DFT results

Within r2SCAN, SeSi (Cmc21, no. 36) is found to have an enthalpy of formation of -0.3 eV/atom.
Within strained cells' levels (r2SCAN, without spin-orbit coupling), Be5Se2Te3 (I-4m2, no. 119) is found to have a hole deformation potential of 3.7 eV.
InSiS3 (P-31m) was studied in HSE06, where its static relative permittivity equals 10.
Within r2SCAN, O6TaTeTl (0001) (P312, no. 149) is found to have a surface energy γ of 0.2 J/m².
Within the bands' velocities (r2SCAN, with PBEsol's spin-orbit correction), Al4Ru2Th3 (P-62m, no. 189) (spin-orbit: if heavy) is found to have a Drude plasma frequency from r2SCAN, SOC-corrected where applicable of 3.02 eV.
Within r2SCAN+D4, NbTe2 (P63mc, no. 186) is found to have a theoretical density of 6.88 g/cm3 and a DOS at EF of 0.34 per eV per atom. When NbTe2 (hexagonal) is measured, the density is 7.6 g/cm³ (298 K).
Within HSEsol, InSbTe3 (R3m, no. 160) is found to have an enthalpy of formation of -0.2 eV/atom.
Within r2SCAN, SrOsO3 (Pnma) is found to have a shear modulus of 73 GPa and a Young's modulus (Y) of 196 GPa.